At the r2SCAN+D3(BJ) level, the (100) NbPd2 surface (space group #139) (8.4 Å thick film) shows a work function Φ of 4.37 eV.